[HSE06] yttrium diselenide (YSe2) (P21/c, No. 14), (100) slab, terminated by half a layer of Se, with Y beneath, from the bulk band edges: electron affinity (EA) = 5.44 eV
[r²SCAN] hexagonal dilithium peroxide (10-11) surface (P63/mmc, No. 194), terminated by half a layer of Li, with Li and O beneath, from the bulk band edges: electron affinity (EA) = 0.76 eV
[r2SCAN+rVV10] C7H8CuIN2O (P-1), (010) surface, ending in H (out of CH) over 2 H, C, H, CO, C, CNH2, C, C (out of CH) and CH, from the bulk band edges: electron affinity (EA) = 2.16 eV
[r2SCAN+rVV10] BaTe2F10 (100) surface (C2/c, No. 15), F-terminated, with F and Te beneath, from the bulk band edges: electron affinity (EA) = 2.11 eV
[HSE06] BaCu3O4 (Cmmm), (111) surface, ending in O over Cu, from the bulk band edges: electron affinity (EA) = 2.33 eV
[r2SCAN+U] CoMg5O6 (111) surface (C2/m, No. 12), Mg2O2-terminated, with MgCoO2 beneath, from the bulk band edges: electron affinity (EA) = 1.30 eV
[r²SCAN] Ho3PrS6 (100) surface (P21/m, No. 11), S-terminated, with Ho beneath, from the bulk band edges (remark: 4f levels left out): electron affinity (EA) = 4.02 eV
[HSE06] Ga2SnSe4 (Cccm), (001) surface, ending in half a plane of Sn over Se, from the bulk band edges: electron affinity (EA) = 3.43 eV
[HSE06] Sr3NaSbO6 (01-12) surface (R-3c, No. 167), terminated by half a layer of NaSr, with O beneath, from the bulk band edges: electron affinity (EA) = -0.87 eV
[HSE06] AgAsSeO6 (10-10) surface (P312, No. 149), Se-terminated, with 2 O beneath, from the bulk band edges: electron affinity (EA) = 5.36 eV
[HSE06] BaCuSeF (P4/nmm), (101) surface, ending in Se over CuF, from the bulk band edges: electron affinity (EA) = 1.90 eV
[HSE06] AlCdCuS3 (010) surface (Cm, No. 8), AlCdCuS3-terminated, with AlCdCuS3 beneath, from the bulk band edges: electron affinity (EA) = 3.82 eV
[r²SCAN] rock salt thulium mononitride (100) surface, TmN-terminated, with TmN beneath, from the bulk band edges (remark: 4f levels left out): electron affinity (EA) = 3.02 eV
[HSE06] Rb2Mo3O12Se (10-10) surface (P63, No. 173), terminated by half a layer of O, with half a layer of O and O beneath, from the bulk band edges: electron affinity (EA) = 4.27 eV
[HSE06] CaSb2O4 (100) surface (C2/m, No. 12), Sb-terminated, with SbO2 beneath, from the bulk band edges: electron affinity (EA) = 1.87 eV
[HSE06] IrNbS4 (013) surface (Pmn21, No. 31), S-terminated, with S (out of IrS2), half a layer of S, Nb (out of Nb2S), S, IrS, NbS and S beneath, from the bulk band edges: electron affinity (EA) = 5.47 eV